Formula  Theory  Remark  Result
gas-phase reaction AlH2Me → AlH + CH4  transition-state theory on PBE0-D3(BJ)  not checked against measurements  log10 of the high-pressure-limit rate constant in s⁻¹ at 200 °C -19.1; log10 of the high-pressure-limit rate constant in s⁻¹ at 300 °C -13.4; log10 of the high-pressure-limit rate constant in s⁻¹ at 400 °C -9.4
the gas-phase reaction ZrCl3(OtBu) → ZrCl3(OH) + Me2C=CH2  transition-state theory on ωB97M(2)//PBE0-D3(BJ)  not checked against measurements  log10 of the high-pressure-limit rate constant in s⁻¹ at 400 °C -1.0